First-principles data

According to HSE06 with spin-orbit coupling, tetragonal ordered InAs0.5P0.5 in P-4m2, #115 has an Eg,dir − Eg (HSE06+SOC) of 0.00 eV and a HSE06 band gap reduction due to spin-orbit coupling of 0.09 eV.
According to r²SCAN+rVV10, the (001) surface of Tl2TeO3 in P21/c has a specific surface energy of 0.2 J m-2.
At the DFT (r2SCAN) level, orthorhombic LiLaNi in Cmcm, #63 shows a ρ of 4.93 g/cm3, a ΔE vs. competing phases of 18 meV per atom, a cohesive energy (E_coh) of 3.55 eV per atom and a total density of states (TDOS) at EF of 0.80 per eV per atom.
At the DFT (r2SCAN) level, the (111) surface of V2WMo in Fm-3m shows a specific surface energy of 3.3 J m-2.
At the DFT (r2SCAN) level, Ti7P4 in C2/m (remark: the magnetic order is undecided) shows a net spin moment of 0.0 μB/atom.
According to DFT (r2SCAN), thiospinel MnCr2S4 has a ρ of 3.70 g/cm3 and a cohesive energy (E_coh) of 4.25 eV per atom.
At the hybrid DFT (HSE06) level, tetragonal Cu2BeSiTe4 in I-42m, #121 shows an atomic volume of 25 Å3/atom.
At the DFT (PBEsol) level, the (221) facet of cubic ScPd in Pm-3m, #221 shows a work function φ of 3.5 eV.
At the DFT (r2SCAN) level, orthorhombic Ca3Pd4Si4 in Immm, #71 shows a formation enthalpy of -0.8 eV per atom.
At the a search for hops corrected in HSE06 (with a learned potential, which alone relaxed some or all structures) level, monoclinic Ba2PbO3 in P21/c, #14 (ion: Cu, by: interstitial, directions: 1) (remark: here with no correction for the supercell's size) shows an Em (Cu_i, lowest-barrier path, HSE06) of 0.974 eV.
At the DFT (r2SCAN) level, tetragonal Sc8ZnIn23 in P4/mmm, #123 shows a formation enthalpy of -0.4 eV per atom.
At the DFT (PBEsol) level, the (110) facet of cubic LiMgPtAl in F-43m, #216 shows a work function φ of 4.1 eV.
At the r²SCAN+rVV10 level, Pb2Sb2Te5 in P-3m1 shows an atomic volume of 33 Å3/atom.
At the r²SCAN+rVV10 level, Ba3SrMg2Si4O14 in Cm shows a formation enthalpy of -3.3 eV per atom.
According to DFT (r2SCAN), triclinic Ca16PtSi7O32 in P1, #1 has a calculated band gap Eg of 1.1 eV.
At the DFT (r2SCAN) level, MgBe2Se3 in Cc shows an electronic contribution to the dielectric constant from r2SCAN of 5.16.
According to DFT (r2SCAN), monoclinic Ta12V36BeC12 in Pm, #6 (spin polarization neglected) has an atomic volume of 12 Å3/atom.
According to r²SCAN+U, spiroffite-type Co2Te3O8 has a ρ of 5.46 g/cm3 and a ΔE vs. competing phases of -25 meV per atom.
At the DFT (r2SCAN) level, chalcopyrite CuBSe2 shows a K0 of 97 GPa.
According to r²SCAN+D4, the (11-23) facet of trigonal Li2TeCl6 in P-31m, #162 has a specific surface energy of 0.2 J m-2.
At the r²SCAN+U level, Cu3MgV4O14 in P1 (remark: the magnetic order is undecided) shows a net spin moment of 0.0 μB/atom.
At the hybrid DFT (HSE06) level, SrCaAl2Si2N6 in P1 shows a formation enthalpy of -1.3 eV per atom.
According to DFT (r2SCAN), the (211) surface of LaCu3Ru4O12 in Im-3 has a specific surface energy of 1.5 J m-2.
According to hybrid DFT (HSE06), rhombohedral ScSbSe3 in R3m, #160 has a calculated direct band gap of 1.14 eV.